Computed values

When the (0001) face of hexagonal Ir in P63/mmc, hexagonal (6.6 Å thick) is calculated with WC, the vacuum work function is 5.79 eV. In experiments on Ir (Fm-3m), the work function is 5.6 eV (approximate, effective work function of electrode).
We ran r²SCAN on B(N) (site 3 of 6) in trigonal Zr2TiNb3N6 in P3m1, trigonal (1-in-24 replacement) and found that its a is 3.047 Å, its unit-cell parameter c is 16.40 Å, its average bond length at the dopant site (6 nearest neighbors) is 2.252 Å and its volumetric strain based on volume per atom is 0.703 %.
When Sn(Pb) in hexagonal La5Pb3Sb in P63/mcm, hexagonal (8.33% Sn doping) is calculated with HSE06, the mean density of states in a window of roughly ±0.4 eV centred on E_F is 0.494 states/eV per atom.
When V(Zr)⁰ in rhombohedral HfZrGe2 in R-3m, rhombohedral (28-atom supercell) is calculated with rev-vdW-DF2, the mean density of states in a window of roughly ±0.4 eV centred on E_F is 0.365 states/eV per atom.
We ran r2SCAN+SOC on tetragonal Sc2Ni4GaGe3 in P-4m2, tetragonal and found that its mean density of states in a window of roughly ±0.4 eV centred on E_F is 0.578 states/eV per atom.
When the (100) face of orthorhombic K2PtSb2 in Cmcm, orthorhombic (6.9 Å thick) is calculated with HISS, the E_vac − E_VBM is 3.29 eV.
When Fe(Ni) in tetragonal NiAgAl2 in P4/mmm, tetragonal (1-in-8 replacement) is calculated with r2SCAN+rVV10 (remark: doubtful), the total magnetic moment per cell is 1.929 Bohr magnetons.
We ran r2SCAN+rVV10 on tetragonal Ni3Au4 in I4/mmm, tetragonal and found that its mean density of states in a window of roughly ±0.4 eV centred on E_F is 0.856 states/eV per atom, its spin polarisation in the vicinity of the Fermi level is -2.89 % and its maximum spin magnetic moment on a single atom is 0.749 Bohr magnetons.
When tetragonal CeMn2Si2 in I4/mmm, tetragonal is calculated with optPBE-vdW, the calculated E_g is 0.00 eV.
When monoclinic Ca3HfSn2N6 in C2/m, monoclinic is calculated with HSE06 (remark: doubtful: it includes the strain energy of another functional's geometry), the CaHfN2–CaSnN2 mixing energy (R-3m endmembers as reference) is 49.91 meV per atom.
When the (100) face of monoclinic B5P2AsSb2 in C2, monoclinic (3.8 Å thick) is calculated with GGA-PBEsol (remark: doubtful), the vacuum work function is 4.64 eV.
When the (001) surface of BaPtGa in P213 (3.4 Å film) is calculated with HSE06 (remark: doubtful: it includes the strain energy of another functional's geometry), the surface energy σ is 0.77 J m⁻².